DFT results

Crystal  Case  Theory  Remark  Result
isolated neutral S–Se atom pair  lowest-lying state found, measured from the free-atom dissociation limit  scalar-relativistic r2SCAN  not checked against measurements  E_int at R = 1.1 Å 61.90 eV; E_int at R = 1.2 Å 38.57 eV; E_int at R = 1.3 Å 22.68 eV; E_int at R = 1.4 Å 12.12 eV; E_int at R = 1.5 Å 5.268 eV; E_int at R = 1.6 Å 0.936 eV
isolated neutral H–Se atom pair  lowest-lying state found, measured from the free-atom dissociation limit  scalar-relativistic MP2  not checked against measurements  E_int at R = 0.25 Å 439.0 eV; E_int at R = 0.3 Å 287.8 eV; E_int at R = 0.35 Å 199.1 eV; E_int at R = 0.4 Å 143.8 eV; E_int at R = 0.45 Å 107.0 eV; E_int at R = 0.5 Å 81.01 eV
isolated neutral Al–Tc atom pair  lowest-lying state found, measured from the free-atom dissociation limit  scalar-relativistic CCSD(T)  not checked against measurements; less sure, as one determinant describes the pair poorly  E_int at R = 1.5 Å 10.08 eV
isolated neutral He–Se atom pair  lowest-lying state found, measured from the free-atom dissociation limit  scalar-relativistic PBE0  not checked against measurements  E_int at R = 2.2 Å 0.358 eV; E_int at R = 2.4 Å 0.178 eV; E_int at R = 2.6 Å 0.085 eV; E_int at R = 2.8 Å 0.038 eV
an isolated pair of neutral Ru and Ag atoms  lowest electronic state found, relative to the separate atoms  scalar-relativistic MP2  not checked against measurements  E_int at R = 0.4 Å 5648.0 eV; E_int at R = 0.45 Å 4026.4 eV; E_int at R = 0.6 Å 1698.0 eV; E_int at R = 0.7 Å 982.5 eV; E_int at R = 0.8 Å 566.6 eV; E_int at R = 0.9 Å 336.9 eV
an isolated pair of neutral Cr and Pd atoms  lowest electronic state found, relative to the separate atoms  scalar-relativistic ωB97M-V  not checked against measurements  E_int at R = 1.2 Å 44.43 eV; E_int at R = 1.3 Å 27.65 eV; E_int at R = 1.4 Å 17.53 eV; E_int at R = 1.5 Å 10.92 eV; E_int at R = 1.6 Å 6.324 eV; E_int at R = 1.8 Å 1.575 eV
isolated neutral O–Cu atom pair  lowest-lying state found, measured from the free-atom dissociation limit  scalar-relativistic MP2  not checked against measurements  E_int at R = 0.9 Å 45.27 eV; E_int at R = 1 Å 25.66 eV; E_int at R = 1.1 Å 13.50 eV; E_int at R = 1.2 Å 5.599 eV; E_int at R = 1.3 Å 1.372 eV; E_int at R = 1.4 Å -0.895 eV
isolated neutral Os–Au atom pair  lowest-lying state found, measured from the free-atom dissociation limit  scalar-relativistic ωB97M-V  not checked against measurements  E_int at R = 0.45 Å 7872.0 eV; E_int at R = 0.5 Å 5483.6 eV; E_int at R = 0.6 Å 2809.9 eV; E_int at R = 0.7 Å 1555.5 eV; E_int at R = 0.8 Å 897.7 eV; E_int at R = 0.9 Å 533.2 eV
an isolated pair of neutral Te and Xe atoms  lowest electronic state found, relative to the separate atoms  scalar-relativistic Hartree-Fock  not checked against measurements  E_int at R = 2.4 Å 3.230 eV; E_int at R = 2.6 Å 2.259 eV; E_int at R = 2.8 Å 1.660 eV; E_int at R = 3 Å 0.987 eV; E_int at R = 3.25 Å 0.514 eV; E_int at R = 3.5 Å 0.265 eV
isolated neutral Li–Rh atom pair  lowest-lying state found, measured from the free-atom dissociation limit  scalar-relativistic LDA  not checked against measurements  E_int at R = 0.1 Å 9132.7 eV; E_int at R = 0.125 Å 6288.6 eV; E_int at R = 0.15 Å 4550.7 eV; E_int at R = 0.2 Å 2668.5 eV; E_int at R = 0.25 Å 1729.3 eV; E_int at R = 0.3 Å 1169.2 eV
isolated neutral Ar–I atom pair  lowest-lying state found, measured from the free-atom dissociation limit  scalar-relativistic CCSD(T)  not checked against measurements  E_int at R = 0.9 Å 261.1 eV; E_int at R = 1 Å 180.3 eV; E_int at R = 1.1 Å 125.9 eV; E_int at R = 1.2 Å 87.51 eV; E_int at R = 1.3 Å 60.33 eV; E_int at R = 1.4 Å 41.81 eV
isolated neutral Br–Nb atom pair  lowest-lying state found, measured from the free-atom dissociation limit  scalar-relativistic r2SCAN  not checked against measurements  E_int at R = 2.2 Å -3.536 eV
isolated neutral K–Cd atom pair  lowest-lying state found, measured from the free-atom dissociation limit  scalar-relativistic r2SCAN  not checked against measurements  E_int at R = 3.25 Å -0.046 eV; E_int at R = 3.5 Å -0.126 eV
isolated neutral F–As atom pair  lowest-lying state found, measured from the free-atom dissociation limit  scalar-relativistic CCSD(T)  not checked against measurements; less sure, as one determinant describes the pair poorly  E_int at R = 0.25 Å 3656.6 eV
an isolated pair of neutral V and Co atoms  lowest electronic state found, relative to the separate atoms  scalar-relativistic Hartree-Fock  not checked against measurements  E_int at R = 1.1 Å 40.08 eV; E_int at R = 1.2 Å 26.07 eV; E_int at R = 1.3 Å 18.17 eV; E_int at R = 1.4 Å 13.58 eV; E_int at R = 1.5 Å 10.56 eV; E_int at R = 1.6 Å 8.113 eV
isolated neutral Rh–Cs atom pair  lowest-lying state found, measured from the free-atom dissociation limit  scalar-relativistic MP2  not checked against measurements  E_int at R = 1.5 Å 24.34 eV